1. Sr₂PtZn (space group Amm2), (010) surface, 4.4 Å thick: r²SCAN-L electron work function 2.49 eV
2. Ge2Si3 (space group I-4m2), neutral Ge interstitial, 50-atom cell, Si-rich: MACE-MPA-0 (machine-learned potential) formation enthalpy 2.85 eV
3. NpIrSn (space group P6̄2m): DFT (r2SCAN) (remark: doubtful: the cell isn't fully relaxed) DOS within ~0.4 eV of EF 0.835 states/eV per atom, DOS spin polarization near EF 54.14 %, maximum local spin moment 3.636 μB
4. Ti₂AlN (space group P6₃/mmc), cobalt-on-aluminum substitution, substituted fraction x = 1/8: DFT-PBEsol substitution energy 1.34 eV
5. AgCu2Al3In (space group Amm2): DFT (r2SCAN) DOS within ~0.4 eV of EF 0.335 states/eV per atom
6. copper sulphate (CuSO₄) (space group P2₁/m), sheet, 1 layer thick: HISS (remark: not the ground state; doubtful) effective mass of electrons 3.55 m_0
7. LT-TiPtGe, nickel-on-titanium substitution, substituted fraction x = 1/8: DFT (r2SCAN) total spin moment ms of the cell 2 μB, maximum local spin moment 1.173 μB
8. Sr₂Ir₄InSb₃ (space group C222), tin-on-antimony substitution (4-fold site), substituted fraction x = 1/9: DFT (r2SCAN) substitution energy 0.20 eV
9. Hf8Zr2C7N (space group P1), close pair: PET-MAD-S 1.6 (machine-learned potential) pair association energy (negative favors association) 0.059 eV
10. Ru7Rh2Pt5 (space group P3m1), Fe substituting for Rh (next to 3 Pt, 6 Rh and 3 Ru), 25% Fe: r²SCAN+rVV10 (remark: doubtful) total spin moment ms of the cell 2.396 μB
11. Hf₃MoC₂Si₂ (space group P3m1), neutral vacant carbon site (next to 6 Hf), 32 atoms per supercell, pure elements as reference: DFT (r2SCAN) formation enthalpy 3.39 eV
12. CdPd3O4 (space group Pm-3n): OFR2 DOS within ~0.4 eV of EF 0.200 states/eV per atom